[DFT-PBEsol] NaGaGeSeS3 (space group P1): minimum optical phonon frequency ω_min at the Γ point (imaginary modes negative) = 62.66 cm-1, orientationally averaged electronic relative permittivity εr,∞ = 5.283, zero-frequency electronic refractive index (directional average) = 2.298
[DFT-r2SCAN] ZrSn3Se8 (space group P2/m) (remark: doubtful: it includes the strain energy of another functional's geometry): ΔHf = -0.68 eV/atom